ordered Ge0.25Si0.75 in P-4m2, #115 by r²SCAN → hole Fröhlich mass 0.31 mₑ, Frohlich mass (electron) 0.33 mₑ